First-principles data

| crystal | space group | system | theory | remark | result |
|---|---|---|---|---|---|
| cubic scandia | - | Re_Sc center, site 8a, first shell 6 × O at 2.12 Å on average, μi = μi(elemental) | rev-vdW-DF2 with HSE06 band edges | not checked against measurements | formation energy with Fermi level in mid gap 6.81 eV; most stable charge with Fermi level in mid gap 1 e |
| Ga7AlAs8 | F-43m | Se_As center, ordered alloy, 16e site, 1Al+3Ga neighbours, mean bond 2.45 Å, μi set to the pure elemental phases | rev-vdW-DF2 with HSE06 band edges | not checked against measurements | formation energy with Fermi level in mid gap -0.14 eV; most stable charge with Fermi level in mid gap 1 e |
| tungsten(VI) oxide | P21/c | Ir_W center, atoms exchanged with reservoirs of the pure elements | rev-vdW-DF2 with HSE06 band edges | not checked against measurements | formation energy with Fermi level in mid gap 7.30 eV; most stable charge with Fermi level in mid gap 0.00 e |
| InAl3As4 | P-43m | P_i center, ordered structure, atoms exchanged with the bulk elements | rev-vdW-DF2 with HSE06 band edges | a lower state may be missing; not checked against measurements | formation energy with Fermi level in mid gap 2.76 eV; most stable charge with Fermi level in mid gap 1 e |
| rock-salt PbSe | Fm-3m | Li on Pb's site, with the pure elements as reservoirs | r2SCAN+rVV10 with HSE06 band edges | not checked against measurements | formation energy with Fermi level in mid gap -0.88 eV; most stable charge with Fermi level in mid gap -1 e |
| tetragonal BaTiO3 | P4mm | interstitial Ag, with the pure elements as reservoirs | r2SCAN with HSE06 band edges | the perfect host is probably unstable at 0 K; a lower state may be missing; not checked against measurements | formation energy with Fermi level in mid gap 4.71 eV; most stable charge with Fermi level in mid gap 2 e |
| MgZnO2 | Pmc21 | As_Mg center, ordered structure, atoms exchanged with the bulk elements | rev-vdW-DF2 with HSE06 band edges | not checked against measurements | formation energy with Fermi level in mid gap 4.04 eV; most stable charge with Fermi level in mid gap 1 e |
| Si2CN4 | Aea2 | interstitial Co, with the pure elements as reservoirs | r2SCAN with HSE06 band edges | a lower state may be missing; not checked against measurements | formation energy with Fermi level in mid gap 2.44 eV; most stable charge with Fermi level in mid gap 1 e |
| MgZnSe2 | P-4m2 | Ir on Zn's site, an ordered alloy, with the pure elements as reservoirs | rev-vdW-DF2 with HSE06 band edges | not checked against measurements | formation energy with Fermi level in mid gap 4.00 eV; most stable charge with Fermi level in mid gap 0.00 e |
| Ge4SeS3 | P-1 | Li_i center, ordered structure, atoms exchanged with the bulk elements | HSE06 hybrid DFT | a lower state may be missing; not checked against measurements | formation energy with Fermi level in mid gap -0.78 eV; most stable charge with Fermi level in mid gap 1 e; formation energy with Fermi level at valence band top (charge +1) -1.60 eV |
| InAlP2 | P-4m2 | Ba_In center, atoms exchanged with reservoirs of the pure elements | rev-vdW-DF2 with HSE06 band edges | not converged with the cell's size; not checked against measurements | formation energy with Fermi level in mid gap 0.85 eV; most stable charge with Fermi level in mid gap -1 e |
| rhombohedral bismuth telluride | R-3m | P_i center, atoms exchanged with reservoirs of the pure elements | r2SCAN+rVV10 with HSE06 band edges | a lower state may be missing; not checked against measurements | formation energy with Fermi level in mid gap 1.97 eV; most stable charge with Fermi level in mid gap 3 e |
| Mg3CdTe4 | P-43m | Si on Cd's site, an ordered alloy, with the pure elements as reservoirs | r2SCAN+rVV10 with HSE06 band edges | not checked against measurements | formation energy with Fermi level in mid gap 2.57 eV; most stable charge with Fermi level in mid gap 1 e |
| rhombohedral bismuth(III) selenide | - | As_i center, atoms exchanged with reservoirs of the pure elements | rev-vdW-DF2 with HSE06 band edges | a lower state may be missing; not checked against measurements | formation energy with Fermi level in mid gap 0.93 eV; most stable charge with Fermi level in mid gap 3 e |
| zinc-blende GeSi | F-43m | vanadium dopant on a Si site, atoms exchanged with reservoirs of the pure elements | rev-vdW-DF2 with HSE06 band edges | not checked against measurements | formation energy with Fermi level in mid gap 2.21 eV; most stable charge with Fermi level in mid gap -1 e |
| ZrSiO4 | I41/amd | Ta on Zr's site, with the pure elements as reservoirs | rev-vdW-DF2 with HSE06 band edges | not checked against measurements | formation energy with Fermi level in mid gap 2.05 eV; most stable charge with Fermi level in mid gap 1 e |